Calculated properties

Q: What does DFT (r2SCAN) give for MgHg<sub>5</sub>S<sub>6</sub> in C222, no. 21?
A: The calculated band gap is 0.42 eV.

Q: What does DFT (PBEsol) give for SnCd<sub>4</sub>S<sub>2</sub>Te<sub>3</sub> in I4mm, no. 107?
A: The formation energy is -0.31 eV/atom.

Task: estimate the DFT-LDA result for RbHf<sub>2</sub>Cl<sub>6</sub> in P-31m, no. 162.
Answer: calculated band gap 0.00 eV

Task: estimate the MEAM (force field) result for CoCu in Pm-3m, no. 221.
Answer: bulk modulus 156 GPa